Relaxed structures from a DFT study of Sb on As's site at the Ga core of the 30° Shockley partial in GaAs (F-43m)

They can include metastable forms and reference structures, such as a clean host or a free molecule. Learned potentials proposed many of the starting structures, and made any amorphous part.

The defect in the dipole's cell (As287Ga288Sb), relaxed in r2SCAN:
576
Lattice="21.4436 -19.6645 0.9696 20.3312 19.6645 -0.8532 0 0 16.0337" pbc="T T T"
As 12.495 9.402 -0.36
Ga 28.721 10.227 -0.287
As 17.197 6.13 -0.185
As 24.151 6.121 -0.155
Ga 19.517 6.941 -0.153
Ga 26.457 6.936 -0.207
As 19.489 9.394 -0.165
As 26.426 9.388 -0.211
Ga 14.834 10.2 -0.228
Ga 21.805 10.207 -0.159
As 14.864 12.656 -0.194
Ga 24.114 13.478 -0.151
Ga 17.262 3.68 -0.12
Ga 24.218 3.669 -0.101
As 21.805 12.662 -0.123
Ga 17.191 13.484 -0.128
As 24.138 15.932 -0.075
Ga 22.022 0.399 0.042
As 17.254 15.941 -0.042
Ga 19.586 16.776 -0.015
As 12.969 -0.456 0.14
Ga 15.214 0.414 0.051
Ga 26.859 -2.858 0.233
Ga 12.987 -2.917 0.287
As 31.646 -3.582 0.39
Ga 10.729 -6.304 0.47
Ga 31.625 -6.067 0.491
As 10.757 -3.895 0.476
As 8.391 -7.004 0.596
Ga 6.099 -2.898 0.72
Ga 34.008 -2.813 0.859
As 6.142 -0.425 0.86
Ga 3.904 0.445 0.968
As 41.251 -0.427 1.111
Ga 38.969 0.41 1.18
As 4.221 2.887 1.205
As 34.178 -0.371 1.332
Ga 6.582 3.689 1.267
As 6.637 6.146 1.369
Ga 34.49 3.766 1.525
As 34.525 6.204 1.544
Ga 8.982 6.931 1.556
Ga 11.33 10.254 1.615
As 11.428 2.809 1.682
As 32.194 3.001 1.675
As 13.691 6.128 1.72
Ga 29.906 7.003 1.674
As 29.889 9.442 1.695
As 9.583 -0.621 1.762
Ga 13.744 3.673 1.796
Ga 27.678 3.68 1.848
As 27.621 6.136 1.789
Ga 16.02 6.939 1.806
As 16.005 9.393 1.788
As 22.962 9.388 1.841
Ga 18.328 10.21 1.839
Ga 25.27 10.202 1.802
As 25.262 12.653 1.834
As 30.048 -0.403 1.947
As 18.433 2.855 1.907
As 25.381 2.856 1.908
Ga 20.745 3.67 1.917
As 20.68 6.122 1.859
Ga 22.993 6.936 1.85
As 18.343 12.667 1.877
Ga 20.662 13.486 1.895
As 23.214 -0.42 2.045
Ga 25.513 0.403 2.006
As 20.713 15.941 1.98
Ga 23.028 16.775 1.96
As 16.276 -0.416 2.112
Ga 11.766 0.397 2.074
Ga 18.574 0.407 2.066
As 18.739 -16.787 2.217
Ga 21.048 -15.954 2.181
As 21.042 -3.685 2.188
Ga 16.408 -2.868 2.215
Ga 23.354 -2.87 2.189
As 21.109 -13.499 2.253
Ga 16.5 -12.663 2.317
Ga 23.428 -12.682 2.262
As 16.502 -10.214 2.337
As 23.451 -10.225 2.289
Ga 18.811 -9.402 2.292
Ga 25.775 -9.412 2.332
As 18.789 -6.951 2.274
As 25.768 -6.955 2.304
Ga 21.1 -6.137 2.256
As 14.115 -3.703 2.306
As 28.053 -3.677 2.28
Ga 30.374 -2.817 2.315
Ga 14.155 -6.156 2.352
Ga 28.094 -6.133 2.375
Ga 9.556 -3.008 2.407
Ga 32.173 0.663 2.385
As 30.45 -10.257 2.482
Ga 11.875 -9.438 2.466
As 11.86 -6.996 2.495
As 32.795 -6.934 2.533
Ga 7.232 -6.199 2.614
As 7.25 -3.754 2.669
Ga 7.498 0.417 2.745
Ga 35.139 -6.154 2.758
As 35.196 -3.696 2.843
Ga 37.552 -2.889 2.942
As 2.845 -0.425 2.981
Ga 0.564 0.421 3.047
As 37.801 -0.435 3.156
Ga 35.517 0.363 3.28
As 7.798 2.83 3.259
As 35.62 2.857 3.47
Ga 10.171 3.588 3.607
As 10.165 6.073 3.593
Ga 33.376 6.999 3.566
As 12.496 9.405 3.647
Ga 31.084 3.85 3.689
As 31.048 6.266 3.68
Ga 12.494 6.931 3.698
Ga 28.733 10.229 3.718
As 14.927 2.853 3.843
As 28.842 2.862 3.839
As 17.193 6.12 3.825
Ga 26.463 6.949 3.798
As 19.492 9.391 3.844
As 26.431 9.401 3.797
Ga 14.829 10.217 3.776
Ga 21.809 10.209 3.85
As 14.849 12.68 3.807
As 21.916 2.853 3.931
Ga 17.254 3.667 3.892
Ga 24.218 3.671 3.905
As 24.158 6.125 3.852
Ga 19.514 6.936 3.857
As 21.819 12.665 3.885
Ga 17.181 13.487 3.883
Ga 24.131 13.487 3.857
As 24.184 15.946 3.931
Ga 22.056 0.403 4.038
Ga 28.913 0.381 3.971
As 17.237 15.943 3.978
Ga 19.565 16.775 3.998
As 19.763 -0.418 4.061
As 26.626 -0.421 4.051
Ga 15.055 0.409 4.085
As 22.19 -16.781 4.178
Ga 17.582 -15.962 4.237
Ga 24.517 -15.95 4.187
As 17.576 -3.689 4.216
As 24.53 -3.691 4.217
Ga 19.877 -2.869 4.183
Ga 26.848 -2.865 4.249
As 12.731 -0.435 4.197
As 17.641 -13.502 4.302
As 24.586 -13.495 4.27
Ga 19.951 -12.681 4.266
Ga 26.917 -12.682 4.332
As 19.965 -10.225 4.292
As 26.952 -10.221 4.35
Ga 22.282 -9.409 4.289
As 15.326 -6.96 4.341
As 22.265 -6.955 4.27
Ga 17.63 -6.14 4.279
Ga 24.586 -6.144 4.293
Ga 12.939 -2.883 4.299
As 13.047 -10.232 4.44
Ga 15.348 -9.408 4.352
As 29.299 -6.932 4.406
As 31.661 -3.582 4.395
Ga 29.286 -9.405 4.458
Ga 10.669 -6.138 4.486
Ga 31.631 -6.065 4.497
As 10.636 -3.659 4.5
As 8.382 -6.988 4.604
Ga 6.171 -2.9 4.722
As 6.425 -0.437 4.817
Ga 34.043 -2.847 4.853
Ga 4.102 0.418 4.94
Ga 32.254 0.655 4.867
As 41.16 -0.424 5.134
Ga 38.871 0.414 5.212
As 4.254 2.875 5.204
As 34.374 -0.434 5.29
Ga 6.6 3.679 5.261
As 6.648 6.14 5.365
Ga 34.512 3.758 5.49
As 34.533 6.199 5.546
As 32.228 2.981 5.64
Ga 8.988 6.931 5.557
Ga 11.33 10.255 5.623
As 11.385 2.786 5.713
As 13.678 6.111 5.732
Ga 29.899 7.012 5.707
As 29.886 9.448 5.713
Ga 13.723 3.649 5.813
Ga 27.67 3.683 5.825
As 27.615 6.14 5.796
Ga 16.012 6.93 5.811
As 16.001 9.387 5.787
As 22.96 9.387 5.85
Ga 18.327 10.205 5.844
Ga 25.269 10.198 5.813
As 30.239 -0.351 5.942
As 18.438 2.855 5.914
As 25.374 2.856 5.915
Ga 20.748 3.67 5.924
As 20.682 6.122 5.867
Ga 22.994 6.934 5.856
As 25.257 12.648 5.85
As 18.345 12.662 5.879
Ga 20.665 13.485 5.897
Ga 18.591 0.407 6.038
Ga 25.477 0.402 6.04
As 20.72 15.941 5.976
Ga 23.036 16.781 5.952
As 16.3 -0.421 6.058
As 23.188 -0.423 6.069
As 18.72 -16.787 6.226
Ga 21.035 -15.954 6.191
As 21.037 -3.687 6.202
Ga 16.41 -2.872 6.208
Ga 23.348 -2.873 6.2
As 21.102 -13.498 6.263
Ga 16.503 -12.663 6.32
Ga 23.422 -12.675 6.272
As 16.503 -10.214 6.348
As 23.45 -10.22 6.297
Ga 18.811 -9.403 6.302
Ga 25.777 -9.406 6.342
As 18.786 -6.951 6.287
As 25.775 -6.947 6.312
Ga 14.16 -6.159 6.346
Ga 21.098 -6.139 6.268
As 14.118 -3.707 6.284
As 28.074 -3.659 6.284
Ga 30.401 -2.784 6.314
Ga 11.625 0.385 6.271
Ga 11.873 -9.436 6.441
As 11.862 -6.997 6.436
Ga 28.104 -6.12 6.381
As 30.452 -10.258 6.488
As 32.791 -6.934 6.543
Ga 7.226 -6.21 6.633
Ga 9.523 -3.006 6.626
As 7.225 -3.771 6.716
Ga 35.132 -6.149 6.776
As 35.177 -3.689 6.878
As 2.883 -0.417 6.913
Ga 7.353 0.436 6.949
Ga 37.527 -2.875 6.96
Ga 0.596 0.422 6.991
As 37.704 -0.415 7.209
As 9.517 -0.614 7.257
Ga 35.403 0.449 7.337
As 7.759 2.855 7.288
As 35.601 2.906 7.485
Ga 10.149 3.604 7.63
As 10.155 6.082 7.604
Ga 33.367 7.004 7.565
Ga 31.082 3.738 7.672
As 31.066 6.19 7.674
Ga 12.489 6.931 7.706
As 12.495 9.403 7.653
Ga 28.719 10.23 7.728
As 28.813 2.884 7.836
As 17.197 6.13 7.831
Ga 26.456 6.937 7.809
As 26.425 9.389 7.806
Ga 14.833 10.203 7.778
As 14.862 12.66 7.801
Ga 28.992 0.438 7.903
As 14.948 2.852 7.85
As 21.911 2.851 7.941
Ga 17.261 3.68 7.897
Ga 24.216 3.67 7.914
As 24.15 6.122 7.862
Ga 19.517 6.941 7.864
As 19.49 9.394 7.853
Ga 21.806 10.207 7.859
As 21.805 12.662 7.896
Ga 17.189 13.486 7.884
Ga 24.114 13.478 7.867
As 24.138 15.932 7.943
As 26.691 -0.41 8.025
As 17.252 15.942 7.972
Ga 19.584 16.777 7.998
As 19.719 -0.417 8.078
Ga 15.214 0.414 8.068
Ga 22.019 0.399 8.055
As 22.198 -16.782 8.174
Ga 24.525 -15.954 8.183
As 17.559 -3.685 8.227
As 24.537 -3.685 8.222
Ga 19.864 -2.867 8.192
Ga 26.856 -2.858 8.247
As 12.969 -0.455 8.158
Ga 17.581 -15.956 8.25
As 17.638 -13.498 8.312
As 24.589 -13.499 8.268
Ga 19.949 -12.68 8.276
Ga 26.922 -12.694 8.333
As 19.968 -10.224 8.301
Ga 22.284 -9.408 8.299
As 22.27 -6.954 8.277
Ga 17.618 -6.138 8.289
Ga 24.59 -6.14 8.299
Ga 12.987 -2.916 8.304
As 13.025 -10.212 8.445
As 26.951 -10.231 8.356
Ga 15.336 -9.407 8.36
As 15.311 -6.956 8.351
As 29.293 -6.938 8.415
As 31.643 -3.589 8.405
Ga 29.284 -9.412 8.465
Ga 10.728 -6.302 8.488
Ga 31.623 -6.072 8.509
As 10.757 -3.894 8.494
As 8.39 -7.002 8.612
Ga 6.1 -2.899 8.738
Ga 33.998 -2.806 8.876
As 6.142 -0.425 8.878
Ga 3.904 0.444 8.986
As 41.243 -0.425 9.111
Ga 38.959 0.411 9.17
As 4.221 2.886 9.222
As 34.141 -0.356 9.284
Ga 6.582 3.687 9.284
As 6.636 6.144 9.385
Ga 34.487 3.767 9.517
As 34.523 6.205 9.55
Ga 8.981 6.927 9.572
Ga 11.328 10.246 9.631
As 11.428 2.809 9.699
As 32.188 3.011 9.688
As 13.69 6.129 9.736
Ga 29.903 7.008 9.683
As 29.888 9.445 9.708
As 9.584 -0.621 9.782
Ga 13.743 3.674 9.813
As 27.621 6.136 9.804
Ga 16.019 6.942 9.82
As 16.002 9.397 9.799
Ga 25.27 10.202 9.82
As 18.433 2.856 9.925
As 25.379 2.856 9.922
Ga 20.745 3.67 9.934
Ga 27.677 3.679 9.862
As 20.68 6.123 9.877
Ga 22.992 6.936 9.868
As 22.961 9.389 9.859
Ga 18.326 10.212 9.854
As 18.339 12.669 9.892
As 25.262 12.653 9.852
Ga 20.659 13.488 9.911
As 30.031 -0.417 9.959
Ga 25.504 0.403 10.013
As 20.709 15.944 9.996
Ga 23.025 16.775 9.976
As 16.276 -0.415 10.129
As 23.208 -0.421 10.057
Ga 11.767 0.397 10.092
Ga 18.574 0.408 10.083
As 18.736 -16.788 10.226
Ga 21.045 -15.955 10.193
As 21.04 -3.686 10.204
Ga 16.408 -2.867 10.232
Ga 23.352 -2.871 10.204
As 21.107 -13.5 10.269
Ga 16.498 -12.663 10.329
Ga 23.426 -12.684 10.278
As 23.448 -10.228 10.305
Ga 18.811 -9.403 10.307
Ga 25.772 -9.416 10.348
As 18.788 -6.951 10.29
As 25.763 -6.96 10.32
Ga 21.1 -6.138 10.272
As 14.116 -3.703 10.323
As 28.044 -3.684 10.295
Ga 30.363 -2.832 10.325
As 16.502 -10.214 10.352
Ga 14.155 -6.156 10.369
Ga 28.088 -6.14 10.391
Ga 9.556 -3.009 10.426
Ga 32.144 0.674 10.395
As 30.447 -10.263 10.499
Ga 11.875 -9.437 10.484
As 11.861 -6.995 10.513
As 32.791 -6.945 10.548
Ga 7.232 -6.199 10.632
As 7.25 -3.755 10.687
Ga 35.14 -6.176 10.759
As 35.198 -3.727 10.837
Ga 7.496 0.415 10.764
Ga 37.545 -2.889 10.955
As 2.835 -0.424 10.995
As 37.816 -0.434 11.149
Ga 0.55 0.421 11.056
Ga 35.552 0.401 11.179
As 7.796 2.828 11.277
As 35.628 2.878 11.461
Ga 10.17 3.586 11.625
As 10.164 6.071 11.61
Ga 33.379 6.993 11.581
Ga 31.075 3.87 11.697
As 31.044 6.281 11.69
Ga 12.493 6.929 11.715
As 12.495 9.402 11.665
Ga 28.735 10.227 11.735
As 17.191 6.123 11.841
Ga 26.464 6.948 11.814
As 26.431 9.4 11.813
Ga 14.829 10.213 11.792
As 14.847 12.674 11.821
As 14.927 2.854 11.861
As 21.916 2.853 11.947
As 28.84 2.86 11.852
Ga 17.254 3.67 11.909
Ga 24.219 3.67 11.921
As 24.159 6.124 11.869
Ga 19.512 6.938 11.873
As 19.49 9.393 11.86
Ga 21.807 10.21 11.867
As 21.816 12.667 11.902
Ga 17.176 13.488 11.899
Ga 24.129 13.487 11.874
As 24.181 15.947 11.948
Ga 28.88 0.375 11.971
As 17.231 15.946 11.994
Ga 19.56 16.778 12.014
As 19.764 -0.418 12.078
As 26.601 -0.427 12.06
Ga 15.056 0.41 12.103
Ga 22.057 0.402 12.055
As 22.184 -16.782 12.192
Ga 24.512 -15.953 12.203
Ga 17.587 -15.949 12.245
As 17.576 -3.689 12.233
As 24.526 -3.694 12.233
Ga 19.877 -2.869 12.2
As 12.732 -0.435 12.214
As 17.643 -13.494 12.316
As 24.582 -13.499 12.286
Ga 19.953 -12.677 12.281
Ga 26.913 -12.689 12.349
As 19.966 -10.222 12.309
Ga 22.282 -9.409 12.306
As 22.264 -6.956 12.286
Ga 17.63 -6.141 12.296
Ga 24.584 -6.146 12.31
Ga 12.94 -2.884 12.316
Ga 26.843 -2.869 12.265
As 26.944 -10.23 12.367
Ga 15.349 -9.409 12.368
As 15.327 -6.961 12.357
As 29.284 -6.951 12.423
As 31.63 -3.629 12.407
As 13.049 -10.236 12.456
Ga 29.278 -9.42 12.476
Ga 10.67 -6.14 12.505
Ga 31.612 -6.1 12.515
As 10.636 -3.661 12.517
As 8.382 -6.99 12.621
Ga 6.168 -2.901 12.739
Ga 34.016 -2.985 12.85
As 6.418 -0.437 12.834
Ga 32.138 0.71 12.879
Ga 4.092 0.417 12.956
As 41.15 -0.421 13.149
Ga 38.861 0.422 13.226
As 4.249 2.874 13.22
Sb 34.373 -0.448 13.333
Ga 6.596 3.677 13.278
As 6.646 6.137 13.382
Ga 34.516 3.739 13.503
As 34.536 6.186 13.562
Ga 8.986 6.927 13.575
Ga 11.327 10.248 13.642
As 11.385 2.786 13.73
As 32.211 3.017 13.654
As 13.678 6.112 13.75
Ga 29.9 7.01 13.726
As 29.887 9.447 13.731
Ga 13.723 3.649 13.83
Ga 27.67 3.682 13.84
As 27.617 6.139 13.813
Ga 16.011 6.932 13.829
As 15.999 9.389 13.807
Ga 25.269 10.197 13.829
As 18.439 2.856 13.93
As 25.374 2.855 13.932
Ga 20.749 3.67 13.941
As 20.682 6.122 13.883
Ga 22.994 6.934 13.872
As 22.96 9.386 13.866
Ga 18.325 10.207 13.861
As 25.256 12.647 13.866
As 18.342 12.664 13.896
Ga 20.662 13.487 13.913
As 30.182 -0.358 13.95
As 20.717 15.943 13.992
Ga 23.033 16.782 13.969
As 16.301 -0.421 14.075
As 23.187 -0.423 14.088
Ga 18.592 0.407 14.055
Ga 25.476 0.402 14.059
As 18.713 -16.779 14.242
Ga 21.031 -15.953 14.207
As 21.038 -3.687 14.22
Ga 16.41 -2.873 14.225
Ga 23.348 -2.873 14.218
As 21.102 -13.497 14.279
Ga 16.503 -12.664 14.337
Ga 23.421 -12.676 14.289
As 23.449 -10.22 14.314
Ga 18.812 -9.403 14.319
As 18.786 -6.951 14.304
As 25.773 -6.949 14.33
Ga 21.098 -6.139 14.285
As 14.118 -3.708 14.301
As 28.072 -3.661 14.301
Ga 30.4 -2.789 14.329
Ga 11.625 0.385 14.288
As 16.503 -10.215 14.365
Ga 25.776 -9.407 14.359
Ga 14.16 -6.16 14.363
Ga 28.101 -6.123 14.399
As 30.449 -10.263 14.506
Ga 11.875 -9.441 14.459
As 11.864 -7.001 14.454
As 32.79 -6.944 14.562
Ga 9.522 -3.007 14.642
Ga 7.226 -6.212 14.65
As 7.224 -3.772 14.733
Ga 35.139 -6.18 14.808
As 35.178 -3.731 14.901
As 2.874 -0.416 14.932
Ga 37.522 -2.883 14.981
Ga 0.585 0.423 15.011
Ga 7.351 0.436 14.964
As 9.516 -0.614 15.271
As 37.742 -0.42 15.25
As 7.759 2.855 15.305
Ga 35.481 0.493 15.485
As 35.613 2.939 15.523
Ga 10.148 3.604 15.647
As 10.155 6.082 15.622
Ga 33.373 6.995 15.584
Ga 31.078 3.744 15.701
As 31.067 6.193 15.698
Ga 12.489 6.931 15.725
Ga 28.983 0.442 15.93
As 14.948 2.852 15.867
As 28.811 2.887 15.855
As 26.688 -0.411 16.048
As 21.913 2.851 15.959
As 19.721 -0.417 16.096
As 22.194 -16.781 16.191
Ga 24.522 -15.953 16.2
As 17.56 -3.685 16.244
As 24.539 -3.684 16.24
Ga 19.864 -2.867 16.21
Ga 17.594 -15.941 16.275
As 17.644 -13.488 16.331
As 24.588 -13.498 16.286
Ga 19.954 -12.674 16.294
As 19.971 -10.22 16.319
Ga 22.286 -9.405 16.316
As 22.271 -6.952 16.295
Ga 17.618 -6.138 16.306
Ga 24.591 -6.138 16.317
Ga 26.922 -12.694 16.35
As 26.952 -10.23 16.373
Ga 15.337 -9.409 16.378
As 15.311 -6.957 16.369
As 29.295 -6.935 16.432
As 13.028 -10.219 16.463
Ga 29.284 -9.41 16.482
